crystal & space group & system & functional & result \\
\hline
Sn$_{6}$Ge$_{3}$Si & Cm & - & GGA-PBEsol & D(E) averaged from about 0.4 eV below to about 0.4 eV above E$_{F}$ 0.147 states/eV per atom \\
Ga$_{7}$P$_{2}$As$_{5}$ & I-4m2 & substitutional Te on the As site (Te$_{As}$) (site 3 of 3), on 1 of 10 sublattice sites & r²SCAN & a 3.997 Å; c-axis length 39.61 Å; mean dopant-site bond length (CN = 4) 2.685 Å; ΔV/V (per-atom volumes) 2.736 % \\